Simulation summary

We ran r2SCAN on Ca6Pd3Cu (space group P21/m) and found that its average volume of calcium atoms by Bader partitioning is 17.6 Å3, its average volume of palladium atoms by Bader partitioning is 43.8 Å3 and its average volume of copper atoms by Bader partitioning is 36.1 Å3.

We ran r2SCAN on SrAl$_{2}$TiO$_{6}$ (space group No. 15) and found that its ∂E$_{g}$/∂p is 17.8 meV/GPa, its calculated dE_g/d ln V is -1.94 eV, its calculated direct-gap volume deformation potential a$_{V}$ is -2.45 eV and its incompressibility K is 109 GPa.

We ran r²SCAN+rVV10 on C$_{10}$H$_{8}$ClN$_{3}$O$_{2}$ (space group No. 2) and found that its conduction-band effective mass is 17.00 m_e.

We ran r2SCAN on Zr$_{4}$Ag$_{3}$Au (space group No. 99) and found that its bare intraband plasma frequency ħω_p is 4.06 eV, its lowest principal unscreened plasma frequency is 3.85 eV, its lowest volume plasmon energy E$_{p}$ is 12.72 eV, its total solar absorptance of an opaque surface is 44 %, its luminous transmittance T$_{lum}$ for a 10 nm thin film is 17 % and its spectral width of the hyperbolic regime is 0.00 eV.